crystal	system	theory	remark	result
rearranged form of amorphous InGaZnO4 with OH	recoil ejection of OH from the surface, kick along the outward normal to the group OH as a whole, which has 1 O-Ga bond to the surface and whose O lies 1.33 Å below the highest atom, 1.16 nm² cell at 0 K	DFT (r2SCAN)	not checked against measurements; a learned potential made the glass	ΔE for removal of neutral OH to infinity (all atoms frozen) 4.59 eV
bare α-Al2O3(1-102)	recoil ejection of O from the surface, kick along the outward normal to the O atom, which has 3 O-Al bonds to the surface and is outermost, 1.22 nm² cell at 0 K	HSE06 on r2SCAN geometries	not checked against measurements	ΔE for removal of neutral O to infinity (all atoms frozen) 9.17 eV
(100) face of silicon, 2×1 reconstructed and covered with one hydrogen per dimer atom, after 5.1 hydrogen atoms per square nanometer are swapped for chlorine	recoil ejection of SiCl from the surface, kick along the outward normal to the group SiCl as a whole, which has 3 Si-Si bonds to the surface and whose Si lies 1.93 Å below the highest atom, 1.18 nm² cell at 0 K	r2SCAN+rVV10 on r2SCAN geometries	the same calculation in r2SCAN missed its lab check on differences between elements' cohesive energies	ΔE for removal of neutral SiCl to infinity (all atoms frozen) 6.51 eV
initially bare Ru(0001), then modified (added O: 4.0 per nm²)	recoil ejection of O from the surface, kick along the outward normal to the O atom, which has 3 O-Ru bonds to the surface and is outermost, 0.76 nm² cell at 0 K	RPBE on r2SCAN geometries	the same calculation in r2SCAN missed its lab check on differences between elements' cohesive energies	ΔE for removal of neutral O to infinity (all atoms frozen) 5.68 eV
α-cristobalite SiO2(101) with 4.9 single silanols per nm², then modified (added HCl: 1.2 per nm²)	recoil ejection of Cl from the surface, kick along the outward normal to the Cl atom, which has no covalent bonds to the surface and is outermost, 1.63 nm² cell at 0 K	DFT (r2SCAN)	not checked against measurements; it's an ion on the surface but leaves neutral, so this includes moving an electron	ΔE for removal of neutral Cl to infinity (all atoms frozen) 5.64 eV
Si0.5Ge0.5(100)-(2×1), with one H on each dimer atom, then modified (H replaced by F: 1.6 per nm²)	recoil ejection of F from the surface, kick along the outward normal to the F atom, which has 1 F-Si bond to the surface and is outermost, 1.22 nm² cell at 0 K	DFT (r2SCAN)	not checked against measurements	ΔE for removal of neutral F to infinity (all atoms frozen) 5.85 eV
rearranged form of bare β-Si3N4(0001)	recoil ejection of N from the surface, kick 25° from the outward normal at a random open azimuth to the N atom, which has 2 N-Si bonds to the surface and is outermost, 1.50 nm² cell at 0 K	PBEsol on r2SCAN geometries	not checked against measurements	ΔE for removal of neutral N to infinity (all atoms frozen) 8.00 eV
surface obtained by adding 1.4 Cl atoms per nm² to bare Cu(110)	recoil ejection of CuCl from the surface, kick along the outward normal to the group CuCl as a whole with ligands that it shared with its neighbours, which has 7 Cu-Cu and 1 Cl-Cu bonds to the surface and whose Cu lies 1.83 Å below the highest atom, 0.72 nm² cell at 0 K	PBEsol on r2SCAN geometries	the same calculation in r2SCAN missed its lab check on differences between elements' cohesive energies	ΔE for removal of neutral CuCl to infinity (all atoms frozen) 4.48 eV
bare m-HfO<sub>2</sub>(-111) surface	recoil ejection of Hf from the surface, kick along the outward normal to the Hf atom, which has 6 Hf-O bonds to the surface and lies 0.91 Å below the highest atom, 1.31 nm² cell at 0 K	RPBE on r2SCAN geometries	not checked against measurements	ΔE for removal of neutral Hf to infinity (all atoms frozen) 22.29 eV
initially bare TiN(100), then modified (added F: 5.6 per nm²)	recoil ejection of TiF from the surface, kick along the outward normal to the group TiF as a whole, which has 5 Ti-N bonds to the surface and whose Ti lies 1.79 Å below the highest atom, 0.71 nm² cell at 0 K	DFT (r2SCAN)	not checked against measurements	ΔE for removal of neutral TiF to infinity (all atoms frozen) 8.20 eV
two-dimensional MoS<sub>2</sub> monolayer	recoil ejection of S from the surface, kick 25° from the outward normal at a random open azimuth to the S atom, which has 3 S-Mo bonds to the surface and is outermost, 1.40 nm² cell at 0 K	HSE06 on r2SCAN geometries	not checked against measurements	ΔE for removal of neutral S to infinity (all atoms frozen) 6.08 eV
fluorinated monoclinic ZrO2(001), with 7.5 bridging F per nm²	recoil ejection of F from the surface, kick along the outward normal to the F atom, which has 2 F-Zr bonds to the surface and is outermost, 1.07 nm² cell at 0 K	HSE06 on r2SCAN geometries	not checked against measurements	ΔE for removal of neutral F to infinity (all atoms frozen) 6.83 eV
Ge(100)-(2×1), with one SH and one H on each dimer, and every SH on the same side of the row	recoil ejection of Ge(SH) from the surface, kick along the outward normal to the group Ge(SH) as a whole, which has 3 Ge-Ge bonds to the surface and whose Ge lies 2.38 Å below the highest atom, 1.28 nm² cell at 0 K	RPBE on r2SCAN geometries	the same calculation in r2SCAN missed its lab check on differences between elements' cohesive energies	ΔE for removal of neutral Ge(SH) to infinity (all atoms frozen) 3.95 eV
clean HfN(100)	recoil ejection of N from the surface, kick along the outward normal to the N atom, which has 5 N-Hf bonds to the surface and is outermost, 0.82 nm² cell at 0 K	r2SCAN+rVV10 on r2SCAN geometries	not checked against measurements	ΔE for removal of neutral N to infinity (all atoms frozen) 8.64 eV
surface obtained by adding 1.2 Cl atoms per nm² to bare W(110)	recoil ejection of Cl from the surface, kick along the outward normal to the Cl atom, which has 3 Cl-W bonds to the surface and is outermost, 0.85 nm² cell at 0 K	RPBE on r2SCAN geometries	the same calculation in r2SCAN missed its lab check on differences between elements' cohesive energies	ΔE for removal of neutral Cl to infinity (all atoms frozen) 3.73 eV
fluorinated MgO(111), with 13.1 bridging F per nm²	recoil ejection of MgF from the surface, kick along the outward normal to the group MgF as a whole with ligands that it shared with its neighbours, which has 3 Mg-O, 2 Mg-F and 2 F-Mg bonds to the surface and whose Mg lies 0.96 Å below the highest atom, 0.91 nm² cell at 0 K	HSE06 on r2SCAN geometries	not checked against measurements	ΔE for removal of neutral MgF to infinity (all atoms frozen) 10.97 eV